DFT results

1. Fe6Co5Ni in P-3m1: SevenNet-l3i5 (machine-learned potential) E_f -0.07 eV atom⁻¹
2. Co2NbTe3 in P21/m, isolated sheet, 1 layer thick: MACE-MPA-0 (machine-learned potential) (remark: doubtful: it includes the strain energy of another functional's geometry) E_f -0.30 eV atom⁻¹
3. Sc6Ir5Pt in Cmmm: mBEEF (remark: doubtful: it includes the strain energy of another functional's geometry) E_f -1.08 eV atom⁻¹
4. FeNbGe in Pnma: r2SCAN E_f -0.22 eV atom⁻¹
5. CuBaPS4 in I-4: AM05 (remark: doubtful: it includes the strain energy of another functional's geometry) E_f -0.81 eV atom⁻¹
6. Hg2Cd2BeS5 in P1: HSE06 E_f -0.59 eV atom⁻¹
7. HgTl2SiSe4 in I-42m: SG4 E_f -0.37 eV atom⁻¹
8. GaPd2Sc2 in Immm: r2SCAN E_f -0.86 eV atom⁻¹
9. Bi2AuPt in R-3m: r2SCAN+rVV10 (remark: doubtful: it includes the strain energy of another functional's geometry) E_f -0.09 eV atom⁻¹
10. Hf2TaRu in P4/mmm: PBEsol E_f -0.30 eV atom⁻¹
11. SnRaF6 in R-3: r2SCAN (remark: doubtful: it includes the strain energy of another functional's geometry) E_f -3.35 eV atom⁻¹
12. Ga2AlNi3Gd3 in Amm2: r2SCAN (remark: doubtful: it includes the strain energy of another functional's geometry) E_f -0.58 eV atom⁻¹
13. YTaGe in P4/nmm: SevenNet-0 (machine-learned potential) E_f -0.60 eV atom⁻¹
14. Si2S3Se in Cm: rev-vdW-DF2 (remark: doubtful: it includes the strain energy of another functional's geometry) E_f -0.64 eV atom⁻¹
15. W2ZrO8 in P-3m1: r2SCAN+D3(BJ) (remark: doubtful: it relaxed to a cell whose proportions differ from the given one's by over 8%) E_f -2.65 eV atom⁻¹
16. Ga3In3P2SbAs3 in P1: MACE-MPA-0+D3(BJ) (machine-learned potential) E_f -0.20 eV atom⁻¹